Compound; Space group; Method; Remark; Result
orthorhombic GeSi2Y2; Immm; HSE06; -; heat of formation -0.77 eV per atom
monoclinic CsLiMgS2; C2/m; r2SCAN; without LO-TO splitting; highest-frequency Γ mode without LO–TO splitting 419 1/cm
rhombohedral AuFRb2; R-3m; LDA; -; V/N 26.6 Å³/atom
CaCdSi; P4/nmm; r2SCAN; -; "electronic DOS in a window of about ±0.4 eV centered on the Fermi energy 0.186 states/eV per atom; highest zone-center phonon frequency of the computed cell 268.7 1/cm"